Computed values

NiCo5Ge3 in P6_3/mcm, No. 193, at 2 GPa by DFT (LDA) => electronic DOS in a window of about ±0.4 eV centered on the Fermi energy 1.064 states/eV per atom, spin polarization P close to the Fermi level -8.81 %, maximum site-projected spin moment 0.239 μB
Pd3In7 in Im-3m, No. 229, +2.4% uniaxial strain along [001] by WC (remark: doubtful) => electronic DOS in a window of about ±0.4 eV centered on the Fermi energy 0.299 states/eV per atom
SnPb12Si in R3m, No. 160 by DFT-r2SCAN => electronic DOS in a window of about ±0.4 eV centered on the Fermi energy 0.269 states/eV per atom
Zr4Ta2SiC4 in C2/m, No. 12 by r2SCAN+SOC => electronic DOS in a window of about ±0.4 eV centered on the Fermi energy 0.314 states/eV per atom
Cu3AgO4 in Cmmm, No. 65 by DFT-HSE06 => electronic DOS in a window of about ±0.4 eV centered on the Fermi energy 0.393 states/eV per atom
UVC2 in Pnma by r2SCAN+SOC => electronic DOS in a window of about ±0.4 eV centered on the Fermi energy 1.049 states/eV per atom
Nb4CuTe8 in F-43m, on the lattice of V4CuTe8 by mBEEF => electronic DOS in a window of about ±0.4 eV centered on the Fermi energy 0.768 states/eV per atom
TaNb2MoS8 in Pmm2, No. 25, +1% uniaxial strain along [100] by TM => electronic DOS in a window of about ±0.4 eV centered on the Fermi energy 0.572 states/eV per atom
Ta8Nb2Pd in C2/m, No. 12, -1.6% uniaxial strain along [010] by DFT-PBEsol => electronic DOS in a window of about ±0.4 eV centered on the Fermi energy 0.946 states/eV per atom, energy relative to the unstrained structure 2.612 meV/atom, longitudinal stress in uniaxial tension (+) or compression (−) -2.859 GPa
Ta4Se3S5 in Cm, No. 8, Cm order with 58% unlike pairs by HSE06+D3(BJ) => electronic DOS in a window of about ±0.4 eV centered on the Fermi energy 0.364 states/eV per atom
Ta3W6Mo2 in C2/m, No. 12 by DFT (LDA) => electronic DOS in a window of about ±0.4 eV centered on the Fermi energy 0.446 states/eV per atom
LuPo (lutetium polonide) in R-3m, No. 166 by DFT (LDA) => electronic DOS in a window of about ±0.4 eV centered on the Fermi energy 0.624 states/eV per atom
V3W6Mo2 in C2/m, No. 12 by TM => electronic DOS in a window of about ±0.4 eV centered on the Fermi energy 0.516 states/eV per atom
TaNb2Al12 in Cm, No. 8 by DFT-PBEsol => electronic DOS in a window of about ±0.4 eV centered on the Fermi energy 0.425 states/eV per atom
Fe5Ge7 in I4mm, No. 107 by MS-PBEl => electronic DOS in a window of about ±0.4 eV centered on the Fermi energy 0.471 states/eV per atom, spin polarization P close to the Fermi level -42.99 %, maximum site-projected spin moment 1.826 μB
AgBiTe2 (silver bismuth ditelluride) in P4/mmm, No. 123 by DFT-PBEsol => electronic DOS in a window of about ±0.4 eV centered on the Fermi energy 0.463 states/eV per atom, energy per atom referenced to the R-3m structure 106.7 meV/atom
RuIrO4 in Pmn2_1, No. 31, -1.2% biaxial strain in the (001) plane by DFT-r2SCAN (remark: doubtful: the average over energy may be far from the value at the Fermi level itself, and can even change the other way) => electronic DOS in a window of about ±0.4 eV centered on the Fermi energy 0.486 states/eV per atom
Pt7NiGe4 in C2/m, No. 12 by DFT-r2SCAN => electronic DOS in a window of about ±0.4 eV centered on the Fermi energy 0.329 states/eV per atom
HfTiZr2Ta4Ge4 in P4mm, -1% uniaxial strain along [100] by DFT-r2SCAN => electronic DOS in a window of about ±0.4 eV centered on the Fermi energy 0.486 states/eV per atom, energy relative to the unstrained structure 0.346 meV/atom, longitudinal stress in uniaxial tension (+) or compression (−) -0.691 GPa
VPt2Al4 in R-3m, No. 166 by PBEsol+SOC (remark: not the ground state) => electronic DOS in a window of about ±0.4 eV centered on the Fermi energy 0.498 states/eV per atom, maximum site-projected spin moment 1.964 μB, max. abs. orbital moment on a single atom 0.016 μB
BaCaMnCoO5 in I4/mmm, No. 139 by optPBE-vdW => electronic DOS in a window of about ±0.4 eV centered on the Fermi energy 0.493 states/eV per atom, spin polarization P close to the Fermi level -32.89 %, maximum site-projected spin moment 3.030 μB
Nb4CoP in P4/mcc, No. 124 by LAK => electronic DOS in a window of about ±0.4 eV centered on the Fermi energy 0.746 states/eV per atom
Ti3C2Si in P63/mmc by mTASK => electronic DOS in a window of about ±0.4 eV centered on the Fermi energy 0.277 states/eV per atom
Pd2PtNi3 in R-3m, No. 166, on the lattice of Co2PtNi3 by MS-PBEl => electronic DOS in a window of about ±0.4 eV centered on the Fermi energy 0.872 states/eV per atom, spin polarization P close to the Fermi level -40.73 %, maximum site-projected spin moment 0.864 μB
TiCrB4 in P6/mmm, No. 191, on the lattice of MnCrB4 by DFT-PBEsol => electronic DOS in a window of about ±0.4 eV centered on the Fermi energy 0.457 states/eV per atom
PrAg7O12 in Im-3, +2.25% uniaxial strain along [110], other dimensions held by MS-PBEl => electronic DOS in a window of about ±0.4 eV centered on the Fermi energy 0.312 states/eV per atom
Sc8AsP5Se2 in Immm, No. 71, on the lattice of Sc8AsP5S2 by DFT-HSE06 => electronic DOS in a window of about ±0.4 eV centered on the Fermi energy 0.197 states/eV per atom
InBN2 in P3m1, No. 156 by rev-vdW-DF2 => electronic DOS in a window of about ±0.4 eV centered on the Fermi energy 0.523 states/eV per atom
NbMoTe4 in P-3m1 by DFT (LDA) => electronic DOS in a window of about ±0.4 eV centered on the Fermi energy 0.478 states/eV per atom
NbBi6O12 in R-3, No. 148 by DFT-r2SCAN => electronic DOS in a window of about ±0.4 eV centered on the Fermi energy 0.407 states/eV per atom
Sc3CoAg2 in Cmmm, No. 65, +2.4% biaxial strain in the (001) plane, other dimensions held by DFT (LDA) => electronic DOS in a window of about ±0.4 eV centered on the Fermi energy 0.796 states/eV per atom, energy relative to the unstrained structure 14.30 meV/atom, ⟨σ_∥⟩ (tension positive) 5.318 GPa
TaPt3Se8 in C2/m, No. 12, +1.6% uniaxial strain along [001] by DFT (LDA) => electronic DOS in a window of about ±0.4 eV centered on the Fermi energy 0.326 states/eV per atom